At the r2SCAN level, the Hf–C complex (Hf_Si–C_O) in quartz (silicon dioxide) [#154] (charge +1, C1 symmetry, atom: the defect's C, with 1 O, 1 Si and 1 Hf as neighbours) shows a largest wavenumber from the one-atom partial Hessian (rest of the lattice frozen) of 1099 cm^-1, a middle principal Einstein frequency of the atom with the rest of the lattice held fixed of 675 cm^-1 and a ν̃_E (softest axis, all other atoms fixed) of 380 cm^-1.
At the r2SCAN level, the Pt–C complex (Pt_Si–C_Si) in c-elemental silicon (charge 0, C3v symmetry, atom: the defect's C, with 3 Si and 1 Pt as neighbours) shows a largest wavenumber from the one-atom partial Hessian (rest of the lattice frozen) of 577 cm^-1, a middle principal Einstein frequency of the atom with the rest of the lattice held fixed of 562 cm^-1 and a ν̃_E (softest axis, all other atoms fixed) of 512 cm^-1.
According to r2SCAN, the H–H complex (H_i–H_i) in baddeleyite-type hafnium dioxide (charge 0, C1 symmetry, atom: one of the defect's two H, with 1 H and 1 Hf as neighbours) has a largest wavenumber from the one-atom partial Hessian (rest of the lattice frozen) of 3120 cm^-1, a middle principal Einstein frequency of the atom with the rest of the lattice held fixed of 1035 cm^-1 and a ν̃_E (softest axis, all other atoms fixed) of 470 cm^-1.
According to PBEsol at r²SCAN's lattice, the O–Zr complex (O_i–Zr_Ga) in beta-gallia [#12] (charge +1, at a 6-fold site of Ga and a 3-fold site of O, C1 symmetry, atom: the defect's O, with 1 O, 1 Ga and 1 Zr as neighbours) (remark: the structure may be metastable in r2SCAN) has a largest wavenumber from the one-atom partial Hessian (rest of the 80-site supercell frozen, one k-point) of 529 cm^-1.
According to HSE06 at r²SCAN's lattice, the Si–B complex (Si_C–B_C) in 4H-carborundum [#186] (4H polytype, charge +1, C1 symmetry, atom: the defect's B, with 4 Si as neighbours) has a largest wavenumber from the one-atom partial Hessian (rest of the lattice frozen) of 800 cm^-1.
According to r2SCAN, the Mg–Hf complex (Mg_Si–Hf_Si) in beta-trisilicon tetranitride [#176] (charge -2, C1 but nearly Cs symmetry, atom: the defect's Mg, with 4 N as neighbours) has a largest wavenumber from the one-atom partial Hessian (rest of the lattice frozen) of 528 cm^-1, a middle principal Einstein frequency of the atom with the rest of the lattice held fixed of 473 cm^-1 and a ν̃_E (softest axis, all other atoms fixed) of 391 cm^-1.
According to r2SCAN, the H–C complex (H_i–C_Al) in corundum (aluminium oxide) (charge 0, C3 symmetry, atom: the defect's C, with 1 H and 3 O as neighbours) has a largest wavenumber from the one-atom partial Hessian (rest of the lattice frozen) of 1287 cm^-1, a middle principal Einstein frequency of the atom with the rest of the lattice held fixed of 835 cm^-1 and a ν̃_E (softest axis, all other atoms fixed) of 831 cm^-1.